{"compound": "ZnS", "space_group": "P6₃mc", "system": "+0.75% uniaxial strain along [1-100]", "method": "DFT-HSE06", "calculated direct gap E_g,dir [eV]": 3.372, "experiment": "unstrained ZnS (zincblende, F-43m): band gap = 3.54 eV (300 K, direct)"}
{"compound": "Ba₂HfSTe₂Se", "space_group": "Immm", "method": "DFT-HSE06", "calculated direct gap E_g,dir [eV]": 0.870}
{"compound": "Cs₂Ag₂HfS₄", "space_group": "C222", "system": "on the lattice of Cs2Na2HfS4", "method": "DFT-HSE06", "calculated direct gap E_g,dir [eV]": 3.299, "hole effective mass (harmonic mean over directions) [mₑ]": 1.036}
{"compound": "Ba₂OTe", "space_group": "P4/nmm", "system": "-2% biaxial strain in the (001) plane", "method": "SCAN0", "calculated direct gap E_g,dir [eV]": 3.498, "median of the optical transition energies [eV]": 7.478, "experiment": "unstrained Ba2OTe (P4/nmm): optical gap = 3.0 eV (approximate value)"}
{"compound": "SiH₈", "space_group": "I4̄m2", "system": "at 1 GPa", "method": "evGW0@r2SCAN", "calculated direct gap E_g,dir [eV]": 11.34}
{"compound": "Cs₂Hg₂Te₃", "space_group": "C2/m", "system": "+4.5% shear strain between [100] and [010]", "method": "HSE03", "calculated direct gap E_g,dir [eV]": 0.812}
{"compound": "scrutinyite (PbO₂)", "system": "-2.4% uniaxial strain along [100], other dimensions held", "method": "DFT-HSE06", "calculated direct gap E_g,dir [eV]": 0.326}
{"compound": "PbTaNO2", "space_group": "P4mm", "system": "on the lattice of CaTaNO2", "method": "SCAN", "calculated direct gap E_g,dir [eV]": 2.275}
{"compound": "Sn3Zn2CdSe3Te3", "space_group": "P31m", "method": "TM", "calculated direct gap E_g,dir [eV]": 1.280}
{"compound": "CsInAs", "space_group": "C2/m", "method": "DFT-HSE06", "calculated direct gap E_g,dir [eV]": 1.447}
{"compound": "NaAlO2", "space_group": "P63/mmc", "system": "on the lattice of AgAlO2", "method": "PBEsol+D3", "calculated direct gap E_g,dir [eV]": 1.847}
{"compound": "TlMgSbBr₆", "space_group": "P312", "system": "at 2 GPa", "method": "DFT-PBEsol", "calculated direct gap E_g,dir [eV]": 2.577}